Calculations on the elementary step RuOF₄* + B* → RuOF₃* + BF* on Ru(0001) with rev-vdW-DF2 (remark: this method missed its lab check; a lower path, on which other bonds change too, may exist) yield an activation barrier from reactants adsorbed at infinite separation of 1.01 eV. Calculations on the reaction MoO(OH)Cl2* + H* → MoOCl2* + H2O* on Mo(321) with optB88-vdW//rev-vdW-DF2 (remark: the same calculation in rev-vdW-DF2 missed its lab check; only an estimate, as no saddle converged; further bonds break past the saddle) yield an activation barrier from reactants adsorbed at infinite separation of 1.95 eV.